First-principles data

Calculations on a neutral cobalt vacancy (V_Co) (site 1 of 2) in FeCoNiB3 (space group Pm) (supercell of 48 atoms) with DFT (PBEsol) (remark: doubtful) yield a mean outward shift of the defect site's first shell of neighbours of -0.029 Å and a largest shift of a host atom of 0.089 Å.